Computed values

Calculations on isopropoxodimethylaluminium adsorbed on TiN(111) terminated by a full O overlayer where the next N plane would sit, with one H per three O (supercell area of 0.93 nm²) with transition-state theory on optB88-vdW//r²SCAN+rVV10 (remark: not checked against measurements) yield an Arrhenius E<sub>des</sub> for intact molecular desorption at 250 °C of 0.69 eV, a log10 of the molecular desorption rate constant in s⁻¹ at 150 °C of 9.6, a log10 of the molecular desorption rate constant in s⁻¹ at 250 °C of 11.2, a log10 of the molecular desorption rate constant in s⁻¹ at 350 °C of 12.3 and a log10 of the molecular desorption rate constant in s⁻¹ at 450 °C of 13.0. With RPBE//r²SCAN+rVV10, we obtain for the reaction Si-H* + MoO2Cl2 → Si-MoO2Cl* + HCl (ligand exchange on a hydrogen-ended surface) on H-ended Si(110), one H bonded to each top-layer Si atom (surface supercell of 1.25 nm²) (remark: not checked against measurements) an adsorption energy of the reactant before it reacts (negative values mean binding) of 0.21 eV, a reaction energy ΔE, separated reactants → separated products of 1.21 eV, a reaction energy to the adsorbed product state, referenced to the separated reactants, before desorption of 1.26 eV and a desorption energy of the volatile product of -0.05 eV. Calculations on the dissociation of HfF<sub>2</sub>Cl⁻ into HfF<sub>2</sub> and Cl⁻ in the gas phase with ωB97M-V//ωB97X-D3(BJ) (remark: not checked against measurements; the spin-orbit correction may lower a closed shell slightly too much) yield a reaction energy for dissociation at 0 K of 2.70 eV. Calculations on SrRu<sub>2</sub>P<sub>2</sub> in I4/mmm (after r2SCAN structural relaxation) with HSE06 + Boltzmann transport with a constant mean free path (remark: not checked against measurements) yield an orbital magnetoresistance with the field perpendicular to the current (three-axis average, field × mean free path = 100 T nm) of 0.38 %, an orbital magnetoresistance with the field perpendicular to the current (three-axis average, field × mean free path = 1000 T nm) of 13 %, a longitudinal orbital magnetoresistance Δρ/ρ at Bℓ = 100 T nm, averaged over three axes of 0.054 % and a longitudinal orbital magnetoresistance Δρ/ρ at Bℓ = 1000 T nm, averaged over three axes of 1.6 %. Calculations on the gas-phase reaction PtO2 → Pt + O2 with r²SCAN+rVV10//PBE0-D3(BJ) (remark: not checked against measurements; spin-orbit coupling is treated only roughly; a ground state's spin is unsure) yield a reaction enthalpy at 298 K of 354.4 kJ mol⁻¹. Calculations on amorphous indium zinc oxide (In:Zn = 1:1) with self-trapped holes forming a peroxide defect of charge +2 (sites at the valence band top, averaged) with HSE06 (relaxed in HSE06) (remark: a learned potential made the glass; not checked against measurements, and a related check on crystals missed; the sites that gave a value needn't be typical) yield an effective correlation energy U of -0.85 eV. With r²SCAN on HSE06 geometries, we obtain for O on C's site in 4H-SiC in P63mc (4H polytype, charge +1, spin 1/2, on the hexagonal site of C, about Cs symmetry, nucleus: Si with 3 C at 1.85 Å, with the most spin) (remark: the isotropic part lacks core polarization) a ²⁹Si a<sub>iso</sub> of -384 MHz and an anisotropic HF interaction constant b for ²⁹Si (defined by A∥ = a + 2b) of -62.8 MHz. Calculations on dicobalt hexacarbonyl tert-butylacetylene adsorbed on Ru(0001), with a quarter layer of O in hcp hollows (2×2) (coverage 0.57 per nm², reacted: split into Co2C12H9O6 (on O and Ru) and H (on Ru), 1 C-H bond opened) with rev-vdW-DF2 (remark: not checked against measurements; other products may be lower) yield an energy change on reactive adsorption of the gas-phase molecule (negative if exothermic) of -4.15 eV.